Calculated properties

Q: What does r2SCAN give for rock-salt NTi in #225?
A: The density of states N(E) averaged over approximately E_F ± 0.4 eV is 0.425 states/eV per atom.

Q: What does HSE06 give for a sheet of Sn2ScBiSb2Te8 (remark: doubtful)?
A: The CBM depth below vacuum is 4.31 eV.

Q: What does PW91 give for the (100) surface of rutile SnO2 in P42/mnm (11.9 Å film) (remark: doubtful: it includes the strain energy of another functional's geometry)?
A: The specific surface energy is 1.08 J m-2.

Task: estimate the PET-OMat-S (machine-learned potential) result for trigonal B3N2P in #156.
Answer: bulk modulus B_0 249 GPa